Simulation summary

According to r2SCAN+rVV10, a free-standing (111) film of 5 cation layers cut from polar orthorhombic (Pca21) ZrO2 (polar axis c, in-plane lattice relaxed, with areas as cut, bare) (remark: not checked against measurements; the k-mesh can miss a band edge) has an EA (bulk band edge, positive polar face) of 2.27 eV and an electron affinity of the P− face measured from the bulk EC of 3.83 eV.
According to rev-vdW-DF2, the H-transfer step from adsorbed CH₃C(CH₂)OH to the Ru(10-15) surface, CH₃C(CH₂)OH* → CH₃C(CH)OH* + H* (remark: not checked against measurements) has a ΔE_rxn (species adsorbed separately) of -0.18 eV.
At the ωB97M-V//ωB97X-D3(BJ) level, gaseous AlBr3 (name: aluminium tribromide) (remark: not checked against measurements) shows a vertical electron affinity of 0.25 eV, an adiabatic electron affinity (AEA) of 1.44 eV and a vertical electron detachment energy of the anion of 2.60 eV.
According to r2SCAN+rVV10//rev-vdW-DF2, Mo(N(CH3)2)4 adsorbed on Mo(110) (remark: the same calculation in rev-vdW-DF2 missed its lab check on binding energies; some starts fell apart, so it may be short-lived) has an adsorption free energy in the harmonic approximation at 200 °C and 10 Pa of -2.66 eV, an adsorption free energy in the harmonic approximation at 300 °C and 10 Pa of -2.29 eV and an adsorption free energy in the harmonic approximation at 400 °C and 10 Pa of -1.93 eV.
At the DFT-r2SCAN level, an O atom (bonded to 2 In, 1 Ga and 1 Zn at 1.90 to 2.25 Å) in underdense amorphous InGaZnO₄ of density 5.53 g/cm³ (non-defective cell, melt-quench realization 7) (remark: such values missed their lab check; a learned potential made the glass) shows a ¹⁷O C_Q of -2.75 MHz and an EFG asymmetry parameter η of 0.37.
At the rev-vdW-DF2//r2SCAN+rVV10 level, CF₃ adsorbate on a hydroxylated α-Al₂O₃(0001) surface with a bridging OH coverage of 15.3 per nm² (undissociated, 0.73 molecules/nm²) (remark: not checked against measurements) shows a ΔE_ads (negative means binding) of -0.25 eV.
According to HSE06-D3(BJ) on r2SCAN+rVV10 geometries, monolayer HfSe₂ on monolayer GaSe in antiparallel AbbA CbA stacking (bottom-up stacking notation, uppercase anions, strained into a commensurate 1×1 cell) (remark: not checked against measurements; sensitive to the layer spacing, which this method didn't relax) has a relative stacking energy (AbbA BaC set to zero) of -23.50 meV per unit cell.
At the DFT-r2SCAN level, rock salt AlN with Mg on 25% of the cation sites and Ta on 12.5% of the cation sites (stress-free, one quasi-random Al30Mg12Ta6N48 cell) (remark: not checked against measurements) shows a lattice parameter a of 4.175 Å.
According to r2SCAN ΔSCF, an O atom (bonded to 1 Al at 1.81 Å and 3 W at 2.03 to 2.15 Å; 3.0 Å from the defect's centre; 1.1 Å outside the electrode's outer plane) at Cl on O's site (1.8 Å into the amorphous Al2O3 from the electrode's outer plane) in a stack of amorphous Al₂O₃ film with W(110) top and bottom electrodes and 6.2 × 10¹⁴ cm⁻² of extra oxygen (remark: atoms' shifts narrowly missed their lab check; one small model of the interface; the stack has a lower, rebuilt form; includes a wider rearrangement of the stack; atoms move off their sites) has an O 1s CLS vs. the same atom with the defect absent of 0.82 eV.
At the RPBE level, a 3-atom Mo cluster on Cu(111) (lowest form found, unreacted with the surface) (remark: the same calculation in r2SCAN+rVV10 missed its lab check) shows an average adatom–adatom binding energy per atom of the cluster, isolated-adatom reference (positive = attractive) of 1.60 eV, an energy required to detach a single atom from the cluster onto the bare surface as an isolated adatom of 2.13 eV, an energy per atom relative to the bulk metal of 2.01 eV and a binding energy per atom relative to free atoms (positive = bound) of 3.64 eV.
At the r2SCAN-D4//ωB97X-D3(BJ) level, the gas-phase ion-pair formation e⁻ + Ru(PhEt)(dmbd) → Ru(dmbd)⁻ + PhEt⁺ + e⁻ (PhEt: ethylbenzene, dmbd: 2,3-dimethylbutadiene) (remark: not checked against measurements) shows a thermodynamic threshold (T = 0 K) of 11.16 eV.
According to DFT-PBEsol, ZrO₂, polar orthorhombic Pca21 structure, O sublattice 1.56% vacant with no charge compensation (Zr₃₂O₆₃ supercell, -2% biaxial strain in the (111) film plane) (remark: not checked against measurements) has a lattice parameter a of 5.206 Å, a b lattice parameter of 5.016 Å and a unit-cell edge c of 5.030 Å.